* D022 NbPd3, +5.4% shear deformation between [110] and [001]: HSE06 (remark: without LO-TO splitting) highest-frequency Γ mode without LO–TO splitting 215 cm⁻¹
* Ru3Zr5 [P4/mmm], [110] axis strained uniaxially by -0.75%: HSE06 (remark: without LO-TO splitting) highest-frequency Γ mode without LO–TO splitting 263 cm⁻¹